1. tetragonal YOF, +3% shear, axes [110] and [001]: PBEsol frequency of the lowest Γ-point optical mode (negative values denote imaginary frequencies) 127.9 cm^-1, mean high-frequency relative permittivity 3.453, static refractive index n(0) averaged over directions 1.858; vs measured: unstrained YOF (tetragonal, P4/nmm): refractive index 1.682 (at 589 nm, least principal value)